Calculated properties

MgRhIrGe in F-43m; DFT (r2SCAN); plasma frequency 3.91 eV; rms Fermi velocity 4.53 ×10⁵ m/s; resistivity times mean free path 18.8 ×10⁻¹⁶ Ω m²
alpha-Li2MnSnS4; DFT (r2SCAN); mean Bader basin volume (Li) 3.7 Å³; mean Bader basin volume (Mn) 14.3 Å³; mean Bader basin volume (Sn) 18.3 Å³; mean Bader basin volume (S) 34.2 Å³
Sr2Pd3Ag in P63/mmc; DFT (r2SCAN); reflectance (450 nm) 48 %; reflectance (550 nm) 53 %; reflectance (633 nm) 53 %; reflectance (650 nm) 53 %
Y3ZrSb4 in Cmmm; r2SCAN+rVV10; states at the Fermi level 0.28 per eV per atom
KRhP4O12 in C2/m; DFT (r2SCAN); nearest neighbours (P–O) 1.47 Å; nearest neighbours (Rh–O) 2.01 Å; nearest neighbours (K–O) 2.73 Å
Sc2FeNiC in P4/mmm; DFT (r2SCAN); net moment 0.00 μB/atom
Au6Al2Ge in C2/m; DFT (r2SCAN); mean interband ε2 from 800 to 2500 nm 56
Hf3Al7 in C2/m; DFT (r2SCAN); colour CIELAB (L*) 80; colour CIELAB (a*) -2; colour CIELAB (b*) 2; colour CIELAB (C*) 3
molybdenum(III) iodide in P21/m; r2SCAN+U+rVV10; volume 37.6 Å³/atom
SrZnSn2 in P21/m; DFT (r2SCAN); nearest neighbours (Zn–Sn) 2.63 Å; nearest neighbours (Sr–Sn) 3.38 Å
AuGeSb2 in I-42d; r2SCAN+rVV10; absorption of a small sphere in water (400 to 700 nm) 15 μm²/μm³; absorption of a small sphere in water (700 to 1350 nm) 7.6 μm²/μm³
Sr3Pd6Sn2 in Im-3m; DFT (r2SCAN); mean Bader basin volume (Sr) 20.6 Å³; mean Bader basin volume (Pd) 21.9 Å³; mean Bader basin volume (Sn) 26.8 Å³
Sc4CuZn in P4/mmm; DFT (r2SCAN); volume 20.2 Å³/atom
BaPd6Ga4 in P-6m2; DFT (r2SCAN); shear modulus 39.1 GPa; Young's modulus 106 GPa; Poisson ratio 0.35; density 9.27 g/cm³; hydrostatic bulk modulus 121 GPa; universal anisotropy index 0.02
TiNb2Se2S4 in R3m; r2SCAN+rVV10 (remark: metallic, and in good metals electrons carry most of the heat); bulk over shear modulus 1.94; longitudinal sound speed 4.16 km/s; transverse sound speed 2.30 km/s; mean sound speed 2.56 km/s; Debye temperature 278 K; minimum lattice thermal conductivity 0.65 W/(m K)
Mg3Au13 in P4mm; DFT (r2SCAN); reflectance (450 nm) 50 %; reflectance (550 nm) 65 %; reflectance (633 nm) 83 %; reflectance (650 nm) 85 %